Simulation summary

| Compound | Symmetry | Case | Theory | Remark | Result |
|---|---|---|---|---|---|
| non-polar orthorhombic (Pbcn) Hf0.5Zr0.5O2 | - | clamped to the polar phase's (001) plane at 0% biaxial strain, in its own lowest orientation, one quasi-random Hf16Zr16O64 cell | DFT (LDA) | not checked against measurements | shortest axis of the pseudocubic unit cell 4.997 Å; intermediate pseudocubic lattice parameter 5.198 Å; longest pseudocubic axis 5.537 Å |
| an isolated pair of neutral Cs and Hf atoms | - | lowest electronic state found, head-on collision, by centre-of-mass energy | scalar-relativistic PBE0 | not checked against measurements; lacks spin-orbit coupling, which matters here | closest-approach distance at 1 eV 2.464 Å; closest-approach distance at 3 eV 2.217 Å; closest-approach distance at 10 eV 1.908 Å; closest-approach distance at 30 eV 1.613 Å; closest-approach distance at 100 eV 1.287 Å |
| MoOF₄ + HI + H₂ thermal ALD of Mo on an Mo(110) substrate, reactants dosed in the order listed | - | doses: 10 Pa for 2 s then 100 Pa for 10 s then 100 Pa for 10 s, with 5 s purges | a mean-field microkinetic model on optB88-vdW//rev-vdW-DF2 (worse than guessing on published processes) | this model missed its lab check; saturation is unsure, as dense layers rebuild the surface; self-limited growth | net areal density of Mo atoms added per cycle at 300 °C 0.85 atoms/nm² |
| (101) surface of α-cristobalite SiO₂ with a single-silanol density of 4.9 nm⁻² | - | etch step (*O)3SiCl + HF(g) + H2O(g) → (*O)3SiF + HCl(g) + H2O(g) (HF replacing Cl, with H2O as the proton's relay), 1.63 nm² slab model | transition-state theory on RPBE//r²SCAN+rVV10 | r2SCAN+rVV10 missed its lab check on barriers | common logarithm of the rate coefficient in s⁻¹ for crossing the barrier from the adsorbed state at 25 °C -13.3; common logarithm of the rate coefficient in s⁻¹ for crossing the barrier from the adsorbed state at 250 °C -2.8; common logarithm of the rate coefficient in s⁻¹ for crossing the barrier from the adsorbed state at 600 °C 2.7 |
| monoclinic (P21/c) ZrO2 with Ge on 6.25% of the cation sites, with the dopants filling adjacent cation planes in turn, normal to the polar phase's b axis | - | stress-free, Zr30Ge2O64 cell | HSE06 on r²SCAN+rVV10 geometries | not checked against measurements | energy relative to the polar o-phase (Pca2_1) -55.8 meV per formula unit |
| neutral Br atom interacting with a neutral Ir atom in vacuum | - | zero of energy at infinitely separated atoms, lowest electronic state obtained | scalar-relativistic ωB97M-V | not checked against measurements; lacks spin-orbit coupling, which matters here | interatomic potential energy U(r) at r = 1.8 Å 1.324 eV; interatomic potential energy U(r) at r = 2 Å -1.873 eV; interatomic potential energy U(r) at r = 2.2 Å -2.977 eV |
| Be-alloyed rock-salt MgO containing 8 Be in place of Mg per 16 formula units | - | one SQS realization, zero-stress geometry, s.g. P1 | DFT (LDA) | not checked against measurements; the rock-salt cell is probably only metastable | calculated band gap E_g 4.59 eV |
| gas-phase reaction Al(CH3)2Cp → Al(CH3)Cp + CH3 | - | - | r²SCAN-D4//PBE0-D3(BJ) | not checked against measurements | Δ_rH(298 K) 296.9 kJ/mol |
| reaction Al(Me-amd)Cl* → Al(Me-amd)* + Cl* on Al-terminated RuAl(100) | - | Me-amd: N,N'-dimethylacetamidinate | rev-vdW-DF2 | this method missed its lab check | activation energy (E_a) relative to the adsorbed reactant state 0.44 eV |
| amorphous In-Zn-O with In:Zn = 1:2 | - | O atom (bonded to 3 In and 2 Zn at 2.10 to 2.30 Å), undefected host, quenched structure no. 2 | r²SCAN with semicore states | such values missed their lab check; a learned potential made the glass | ¹⁷O C_Q -1.93 MHz |
| transition state of the gas-phase oxidative addition Rh(acac)(cod) + HCl → RhH(acac)(cod)Cl | - | singlet path; acac: acetylacetonate, cod: 1,5-cyclooctadiene | ωB97X-D3(BJ) | - | magnitude of the imaginary vibrational frequency 648 cm⁻¹; net charge of the first reactant fragment from Hirshfeld population analysis 0.21 e |
| chlorine at the coincidence-lattice interface between Cu(111) and the Al-terminated (0001) face of wurtzite-structure AlN | - | area per solute 0.72 nm², supercell with 13:9 surface cells, rotation angle 13.9°, in-plane strains in AlN of -2.2% and -2.2% | DFT-r2SCAN | not checked against measurements; an idealized interface, with no sites tried inside the AlN; the conductor would break within itself first; includes a transfer of charge that parted faces wouldn't have | E_seg^FS, solute from a bulk substitutional site in Cu to the AlN fracture surface (negative = binding) -5.34 eV |
| borosilicate glass (4 B : 15 Si) with a single Al interstitial | - | q = +3, E_F = E_g/2 above the VBM, average of the lowest-energy sites of all cells | DFT-r2SCAN | not checked against measurements; the glass is a bond-switching model | solution energy relative to bulk Al 4.75 eV; dissolution energy with respect to a free Al atom 1.16 eV |
| Al on Hf's site in a stack of amorphous HfO2 and amorphous SiO2 between TiN(001) electrodes with 1.7 more O per nm² | - | distance 2.4 Å to the electrode's outermost atomic plane, interface 1 with amorphous HfO₂, bonds to 1 N + 6 O, 8.6×10¹³ cm⁻² | LAK | one site in one model; not checked against measurements | formation energy at the electrode's Fermi level, against fcc Al and hcp Hf 1.37 eV |
| H_i in a-In-Zn-O (In:Zn = 2:1) | - | -1 charge state, OH with O bonded to Zn (2.05 Å) and In×2 (2.21/2.26 Å), d(H···O) = 2.19 Å to the next O | DFT-r2SCAN | a learned potential made the glass; this method's wavenumbers just missed their lab check | harmonic vibrational frequency of the O-H stretch 3552 cm⁻¹; interatomic distance of the O–H bond 0.975 Å; Bader atomic charge of H 0.57 e |
| (2×4) mixed-dimer phase of the bare GaP(001) surface | - | reaction Zn(CH3)2(g) → ZnCH3* + CH3* (dissociative adsorption; ZnCH3 goes to the P atom and CH3 to the Ga atom) at the two atoms of one dimer (bare Ga and bare P), lateral cell area of 2.36 nm² | r²SCAN+rVV10 | - | Zn-P bond length of the newly formed bond in the product 2.23 Å; C-Ga bond length of the newly formed bond in the product 1.97 Å |
| O-vacancy defect near the SiO₂–4H-SiC(11-20) interface | - | distance to interface 1 = 0.6 Å, in a-SiO₂, Si coordination number 2 | DFT-HSE06 | one site in one model; this method missed its lab check | trap energy E_T − E_V for the +1/0 transition, with respect to the a-SiO₂ valence band 2.52 eV; conduction band minimum of amorphous SiO₂ minus the (+1/0) charge transition level 4.95 eV |
| alpha-GaN | - | rhenium-on-gallium substitution, chemical potentials referenced to the elemental phases | rev-vdW-DF2 with HSE06 band edges | not checked against measurements | defect formation energy E^f for a mid-gap Fermi level 3.61 eV; thermodynamically stable charge state at E_F = E_VBM + E_g/2 2 e |
| Al1 Mo3 | No. 223 | ruthenium-on-molybdenum substitution | DFT-r2SCAN | - | Ω_rel (supercell size: 216 sites) -2.0 Å³; minimum interatomic distance between the defect atom and Mo 2.49 Å; Bader charge of the Ru defect atom -1.40 e |
| gaseous Si(O)Me | - | name: methyloxosilicon | binary-encounter-Bethe (BEB) theory on Hartree-Fock orbitals with an ωB97M-V threshold | not checked against measurements | maximum total EI cross section 7.27 Å²; E(σ_max) for electron-impact ionization 76 eV |
| C3≡Si• dangling bond near the Al₂O₃/4H-SiC(0001) interface | - | 0.8 Å into the 4H-SiC from interface 1, the Si face, (0001), of 4H-SiC against Al2O3, total charge 0, reaction: Si• + HF → Si-F + H | DFT-HSE06 | one path at one site in one model; a route with other bond changes is lower; not checked against measurements | relative energy of the transition state (zero: separated neutral dangling bond and HF gas molecule) 0.77 eV |
| amorphous InGaZnO₄ generated with a cooling rate of 3 K/ps | - | Ga atom (bonded to 5 O; to 4 O without the defect; 3.60 Å from the defect) at an O vacancy holding one H (charge +1; as H on metal; the missing O was bonded to 2 In and 1 Zn; nearest metals Zn at 2.1 Å, In at 2.1 Å, In at 2.1 Å, Ga at 3.0 Å and Zn at 3.5 Å) | DFT-r2SCAN | such values missed their lab check; a learned potential made the glass | ⁷¹Ga quadrupolar coupling constant C_Q 18.7 MHz; quadrupolar asymmetry 0.84 |
| a-In–Ga–Zn–O with cation ratio In:Ga:Zn = 5:1:3 | - | O vacancy holding one H (charge +1) | DFT-r2SCAN | not checked against measurements; a learned potential made the glass; without the cell's charged background, about 0.2 eV higher per unit of positive charge; with the core hole its sign may differ; some sites aren't minima in HSE06; some sites include a lasting rearrangement of the glass | initial-state O 1s BE shift (avg. over O within 4 Å of the defect vs. same atoms without it, avg. of 12 sites) 0.07 eV; initial-state O 1s core-electron binding energy shift (ΔCEBE) from the same atoms in the defect-free host, averaged over O within 4 Å of the defect, minimum of 12 sites sampled -0.11 eV; initial-state O 1s binding energy shift (averaged over O atoms within 4 Å of the defect, relative to the same atoms in the defect-free structure, maximum of 12 sites) 0.18 eV |
| amorphous Si2N2O | - | reaction Si-O + HF → Si-F + H-O of one molecule with one Si-O bond, at one 1.63 Å bond picked for a low transition state, with the attacked Si bonded to 3 O and 1 N, and the leaving O to 2 Si at an angle of 120° to the bond, before the molecule comes | r²SCAN+rVV10 | a learned potential made the glass | net Bader charge of the silicon atom under attack 3.19 e; QTAIM charge of the leaving O atom -1.62 e |